crystal  system  method  remark  N$_{contacts}$/A for Hf(film)–Rh(electrode) [per nm²]  shortest contact distance between film Hf and electrode Rh atoms [Å]  average Hf(film)–Rh(electrode) bond length [Å]
metal-ferroelectric-metal stack of (111)-oriented Pca2_1 Hf$_{0.5}$Zr$_{0.5}$O$_{2}$ and Rh(111) electrodes at zero bias  6 cation planes thick, ordered alloy, fcc Rh strained to fit the film, abrupt single-domain model, polarization counted from cubic fluorite, with 1/2 N added for each outermost cation at its top interface, polarized toward the top interface, at the interface that the polarization points away from  r²SCAN+rVV10  not checked against measurements  15.5  2.96  3.39